compound; space group; case; functional; remark; result
monoclinic Zr4BN2; C2/m, no. 12; (31-1)-oriented surface; r2SCAN meta-GGA; on (31−1), with the saddle 0.58 eV below the gas; dissociative adsorption barrier of gas-phase H2O (r2SCAN) 0.00 eV
rhombohedral ZrAl8C7; R-3m, no. 166; (0001)-oriented surface; r2SCAN meta-GGA; -; r2SCAN energy change on adsorption of CH4 without dissociation -0.06 eV